Simulation summary

[PBEsol] Ti(0001)-supported Mn6 cluster, lowest-energy 3D or upright configuration (remark: includes a change of the slab's own moment; the program warned about an electronic state; the slab's magnetism may be an artefact; its magnetic state differs between methods): shortest Mn-Mn distance within the cluster = 2.42 Å, shortest distance to a surface Ti atom = 2.26 Å, net Hirshfeld spin moment on the cluster = 15.2 μB, adhesion energy against the free cluster frozen in this shape (positive if bound) = 13.85 eV
[r²SCAN+rVV10] Mn_5 on clean TaC(100), lowest-energy 3D or upright configuration: shortest Mn-Mn distance within the cluster = 2.62 Å, shortest distance to a surface C atom = 1.97 Å, net Bader charge on the cluster = 1.14 e, net Hirshfeld spin moment on the cluster = 4.9 μB, adhesion energy against the free cluster frozen in this shape (positive if bound) = 9.26 eV
[r²SCAN+rVV10] Al(111)-supported Mn2 cluster, lowest-energy structure lying parallel to the surface (remark: its magnetic state differs between methods): shortest Mn-Mn distance within the cluster = 2.65 Å, shortest distance to a surface Al atom = 2.58 Å, net Hirshfeld spin moment on the cluster = 0.0 μB, adhesion energy against the free cluster frozen in this shape (positive if bound) = 4.12 eV